Calculated properties

At the r²SCAN, from the optical spectrum level, SrMg$_2$Cd$_3$ [No. 191] shows a Drude plasma energy ħω_p of 5.75 eV.
According to r²SCAN, from the optical spectrum, Cs7GaAs2 [Immm] (wavelength: 555, thickness: 200) has a Drude plasma energy ħω_p of 1.61 eV.